DFT results

manganese disulfide (MnS₂) [C2/m, No. 12] / HSE06 hybrid DFT / theoretical minimum direct band gap 1.13 eV
Ca(AsF₃)(AsF₆)₂ [P2₁2₁2₁, No. 19] / HSE06 hybrid DFT / theoretical minimum direct band gap 7.20 eV / theoretical band gap with SOC 7.19 eV
Tl2ZnMnF6 [Fm-3m] / HSE06 hybrid DFT / theoretical minimum direct band gap 4.41 eV / theoretical band gap with SOC 4.14 eV
Cs₂RhBr₆ [Fm3̄m, No. 225] / HSE06 hybrid DFT / theoretical minimum direct band gap 0.88 eV